{"formula": "monoclinic HfO₂(1̄11) with a hydroxylated surface of 2.3 μ1-OH and 2.3 bridging OH per nm², in which 3.1 OH per nm² were replaced by F", "case": "recoil ejection of HfF from the surface, outward normal recoil on the HfF moiety as a whole, bridging ligands shared with neighbours included, surface coordination 6 Hf-O/1 F-Hf, Hf 2.01 Å down from the highest atom, 1.31 nm² surface cell, 0 K", "xc": "r2SCAN+rVV10 on r2SCAN geometries", "remark": "not checked against measurements", "frozen-geometry removal energy E_rem of neutral HfF [eV]": 24.23}